{"formula": "amorphous InGaZnO4 quenched at 3 K/ps", "case": "metal atom (of those within 4 Å) whose 1s level changes most at interstitial H (charge +1)", "xc": "HSE06 ΔSCF on r2SCAN geometries", "remark": "not checked against measurements; a learned potential made the glass; most sites include a lasting rearrangement of the glass", "dispersion (1 s.d.) of zinc 2p core-level shifts among the 7 such sites occupied by zinc [eV]": 0.36}
{"formula": "amorphous In-Zn oxide (In:Zn = 2:1)", "case": "metal atom (of those within 4 Å) whose 1s level changes most at an O vacancy (charge +2)", "xc": "HSE06 ΔSCF on r2SCAN geometries", "remark": "not checked against measurements; a learned potential made the glass; some sites include a lasting rearrangement of the glass", "dispersion (1 s.d.) of zinc 2p core-level shifts among the 11 such sites occupied by zinc [eV]": 0.36}